First-principles data

DFT-PBEsol run on PdCuIn4 (I422) finished: elastic stiffness c44 = 17.17 GPa, ν_VRH = 0.383, aggregate compressional wave velocity VP = 3.628 km s⁻¹, aggregate shear-wave velocity VS = 1.580 km s⁻¹, elastic Debye temperature θD = 197.5 K
DFT (LDA) run on Mn3SnN (Pm-3m), S substituting for N, 1 in 7 (remark: doubtful: it includes the strain energy of another functional's geometry) finished: substitution energy = 2.6 eV
DFT-PBEsol run on rhombohedral lead tin sulfide PbSnS2 (R-3m), Cu on the Sn site, 1-in-8 replacement finished: calculated gap between the highest occupied and lowest unoccupied levels = 0.000 eV
vdW-DF-cx run on monoclinic CaH4SeO6 (C2/c), S on the O site (next to 2 H and 1 Se), 1-in-12 replacement finished: calculated largest Eg near the Fermi energy = 1.806 eV, calculated gap between the highest occupied and lowest unoccupied levels = 1.806 eV
hybrid DFT (HSE06) run on monoclinic titanium tantalum germanide Ti3Ta3Ge4 (C2), neutral Ti-site vacancy (site 1 of 2), 30-site supercell, all Δμ = 0 relative to the elemental phases (remark: doubtful: it includes the strain energy of another functional's geometry) finished: E_f = 3.4 eV
DFT (r2SCAN) run on orthorhombic Li2SiO3 (Cmc2_1), B on the Si site, 1-in-6 replacement finished: cell length a = 9.228 Å, b lattice parameter = 5.356 Å, c = 4.609 Å, mean dopant–neighbour distance over the 4 closest atoms = 1.479 Å, per-atom volume change ΔV/V0 = -2.316 %
vdW-DF3-opt2 run on tetragonal Ta8Cr intermetallic (I4/mmm), (110) slab, 6.9 Å thick layer finished: E_vac − EF = 5.0 eV
DFT (r2SCAN) run on orthorhombic Pd3Au4 intermetallic (Immm), (010) slab, 9.8 Å thick layer finished: average distance from each atom to its closest neighbor = 2.808 Å, film thickness (nucleus to nucleus) = 7.887 Å, shortest nearest-neighbor distance = 2.792 Å
r2SCAN+D3(BJ)-ATM run on monoclinic cesium lithium mercury selenide CsLiHgSe2 (C2/m), neutral Cs self-interstitial, 30-site supercell, all Δμ = 0 relative to the elemental phases finished: E_f = 1.8 eV
DFT-PBEsol run on tetragonal LaSc2In3 intermetallic (P4/mmm) finished: cell volume per atom = 24 Å³/atom
BLYP run on trigonal Sc2Ir3Zn intermetallic (P-3m1) finished: enthalpy of formation = -0.9 eV atom⁻¹
optB88-vdW run on tetragonal TaFe2Pt intermetallic (I-4m2), (100) slab, 5.6 Å thick layer finished: DOS near EF (about ±0.2 eV) = 1.172 states/eV per atom, degree of spin polarisation around EF = -43.19 %, maximum atom-resolved spin moment = 2.772 Bohr magnetons
EAM (force field) run on orthorhombic Ta3Al intermetallic (Cmcm), (001) slab, 9.3 Å thick layer finished: surface energy γ = 1.6 J/m²
TM run on monoclinic Mg3CuS2Te2 (C2) (remark: doubtful: it includes the strain energy of another functional's geometry) finished: enthalpy of formation = -0.8 eV atom⁻¹
DFT (r2SCAN) run on tetragonal palladium silver antimonide Pd6AgSb (P4/mmm), neutral O in an interstitial position, 32 atoms per supercell finished: largest displacement magnitude among host-lattice atoms = 0.424 Å
DFT-PBEsol run on orthorhombic yttrium silver selenide Y2AgSe (Cmcm), (001) slab, 6.2 Å thick layer finished: E_vac − EF = 3.1 eV
DFT (r2SCAN) run on tetragonal MnFe2Ni3 intermetallic (P4/mmm) finished: DOS near EF (about ±0.4 eV) = 0.537 states/eV per atom, degree of spin polarisation around EF = -46.90 %, maximum atom-resolved spin moment = 3.559 Bohr magnetons
PET-OMAD-S (machine-learned potential) run on hexagonal zirconium zinc nitride Zr4ZnN3 (P6_3/mmc), neutral Zn-site vacancy, 48-site supercell, all Δμ = 0 relative to the elemental phases finished: E_f = 1.7 eV
hybrid DFT (HSE06) run on orthorhombic calcium lead antimonide Ca10PbSb5 (Amm2), mid pair (remark: doubtful: the average over energy may be far from the value at the Fermi level itself, and can even change the other way) finished: DOS near EF (about ±0.4 eV) = 0.175 states/eV per atom
DFT-PBEsol run on monoclinic Hf3PTe3 (P2_1/m), (010) slab, 5.7 Å thick layer finished: E_vac − EF = 4.4 eV
hybrid DFT (HSE06) run on BaSn2O3 (Cmcm) finished: direction-averaged hole mass mh (harmonic mean) = 0.341 m_0
hybrid DFT (HSE06) run on tetragonal rubidium copper gold chloride Rb2CuAuCl6 (I4/mmm) finished: enthalpy of formation = -1.2 eV atom⁻¹
r2SCAN+SOC run on tetragonal W2Rh3Zn intermetallic (P4/mmm) (remark: doubtful: it includes the strain energy of another functional's geometry) finished: enthalpy of formation = -0.3 eV atom⁻¹
DFT-PBEsol run on tetragonal FeCo3Pt4 intermetallic (I4/mmm) finished: DOS near EF (about ±0.4 eV) = 1.050 states/eV per atom, degree of spin polarisation around EF = -49.98 %, maximum atom-resolved spin moment = 3.021 Bohr magnetons
r2SCAN+SOC run on La2Ru2GeSi (P4mm) finished: DOS near EF (about ±0.4 eV) = 0.655 states/eV per atom
DFT-PBEsol run on orthorhombic ZrGe2Si3N8 (Imm2), O on the N site (next to 1 Ge and 3 Si), 1-in-16 replacement finished: substitution energy = -1.1 eV
EAM (force field) run on monoclinic Co3PtNi2 intermetallic (C2/m) finished: lowest ω_opt(Γ) (< 0 if imaginary) = 91.89 cm⁻¹
MACE-MPA-0 (machine-learned potential) run on monoclinic lead selenide Pb6Se5 (C2/m) finished: bulk modulus = 28 GPa
BEEF-vdW run on orthorhombic CrFeIr6 intermetallic (Pmma) (remark: not the ground state; doubtful: it includes the strain energy of another functional's geometry) finished: enthalpy of formation = -0.1 eV atom⁻¹
DFT-PBEsol run on Ir2ZnAl (P4/mmm) finished: elastic stiffness c33 = 378.5 GPa, elastic stiffness c44 = 138.0 GPa, ν_VRH = 0.289, aggregate compressional wave velocity VP = 5.240 km s⁻¹, aggregate shear-wave velocity VS = 2.857 km s⁻¹, elastic Debye temperature θD = 399.5 K
DFT-PBEsol run on rhombohedral Ta6Ru7 intermetallic (R-3m), (10-11) slab, 13.1 Å thick layer finished: E_vac − EF = 4.3 eV
DFT-PBEsol run on trigonal SrLa2 intermetallic (P-3m1), (10-10) slab, 16.4 Å thick layer finished: E_vac − EF = 2.7 eV